Computed values

We ran vdW-DF2 on Pb3Sn2Se5 (I4/mmm) (-0.5% biaxial strain in the (001) plane) and found that its E$_{strained}$ − E$_{unstrained}$ is 0.573 meV atom⁻¹ and its average in-plane stress (tensile positive) is -0.546 GPa.
We ran PBEsol on Ag3AsS4 (Pmn21) (+6.75% shear strain between [100] and [010]) and found that its E$_{strained}$ − E$_{unstrained}$ is 4.130 meV atom⁻¹ and its shear component of the stress tensor is 0.902 GPa.
When monoclinic Pb$_7$SnS$_6$Se$_2$ (#12) ((100) in-plane biaxial strain of -1.5%, no out-of-plane cell relaxation) is calculated with r²SCAN, the E$_{strained}$ − E$_{unstrained}$ is 5.121 meV atom⁻¹ and the average in-plane stress (tensile positive) is -1.998 GPa.
When tetragonal Ba$_2$ScBiN$_6$ (#123) (+1.6% uniaxial deformation along [110]) is calculated with CHGNet 0.3.0 (machine-learned potential), the E$_{strained}$ − E$_{unstrained}$ is 0.895 meV atom⁻¹ and the tension-positive uniaxial stress is 1.048 GPa.
We ran r²SCAN on orthorhombic HfCoSi (#62) (biaxial ε$_∥$ = +2%, (010) plane) (remark: doubtful) and found that its E$_{strained}$ − E$_{unstrained}$ is 11.06 meV atom⁻¹.
We ran r²SCAN on Na2AgTlF6 (R3) (-3% biaxial strain in the (11-20) plane) and found that its E$_{strained}$ − E$_{unstrained}$ is 5.056 meV atom⁻¹ and its average in-plane stress (tensile positive) is -1.591 GPa.
When tetragonal Mg$_2$Sc$_2$Li (#139) (biaxial ε$_∥$ = +3%, (100) plane) is calculated with r²SCAN, the E$_{strained}$ − E$_{unstrained}$ is 7.933 meV atom⁻¹ and the average in-plane stress (tensile positive) is 1.987 GPa.
We ran PET-OMat-S (machine-learned potential) on monoclinic CoNi$_2$Cu$_3$Al$_6$ (#6) (biaxial ε$_∥$ = +1.5%, (001) plane) and found that its E$_{strained}$ − E$_{unstrained}$ is 3.102 meV atom⁻¹ and its average in-plane stress (tensile positive) is 2.676 GPa.
We ran LDA on cubic SrPtF$_6$ (#225) (biaxial ε$_∥$ = +3%, (001) plane) and found that its E$_{strained}$ − E$_{unstrained}$ is 17.04 meV atom⁻¹ and its average in-plane stress (tensile positive) is 4.309 GPa.
When tetragonal Ti$_2$Ru$_4$Ni$_2$Al$_3$Si (#107) (biaxial ε$_∥$ = -1%, (001) plane) is calculated with PET-OMat-S (machine-learned potential), the E$_{strained}$ − E$_{unstrained}$ is 3.363 meV atom⁻¹ and the average in-plane stress (tensile positive) is -4.025 GPa.
When monoclinic WSe$_3$O$_{12}$ (#5) (+2% uniaxial deformation along [001]) is calculated with PBEsol, the E$_{strained}$ − E$_{unstrained}$ is 2.315 meV atom⁻¹ and the tension-positive uniaxial stress is 4.109 GPa.
We ran EAM (force field) on orthorhombic Ti$_5$Co$_6$Ni (#71) (+1.5% shear deformation between [010] and [100]) (remark: doubtful: it relaxed to a cell whose proportions differ from the given one's by over 8%) and found that its E$_{strained}$ − E$_{unstrained}$ is 0.925 meV atom⁻¹ and its shear component of the stress tensor is 1.449 GPa.
When Sn3Ge12Pb (P3m1) (+1% uniaxial strain along [11-20]) is calculated with PET-OMat-S (machine-learned potential), the E$_{strained}$ − E$_{unstrained}$ is 0.523 meV atom⁻¹ and the tension-positive uniaxial stress is 0.665 GPa.
When rhombohedral MgCo$_2$BiO$_6$ (#146) (biaxial ε$_∥$ = -2%, (0001) plane) is calculated with PET-OMAD-S (machine-learned potential), the E$_{strained}$ − E$_{unstrained}$ is 8.917 meV atom⁻¹ and the average in-plane stress (tensile positive) is -7.206 GPa.
We ran PET-OMat-S (machine-learned potential) on InGa4P2As3 (Imm2) (-3% uniaxial strain along [010], other dimensions held) and found that its E$_{strained}$ − E$_{unstrained}$ is 8.453 meV atom⁻¹ and its tension-positive uniaxial stress is -3.944 GPa.
When rhombohedral Ga$_4$Al$_3$P$_3$Sb$_4$ (#160) (biaxial ε$_∥$ = -0.8%, (0001) plane) is calculated with SevenNet-0 (machine-learned potential), the E$_{strained}$ − E$_{unstrained}$ is 0.875 meV atom⁻¹ and the average in-plane stress (tensile positive) is -0.690 GPa.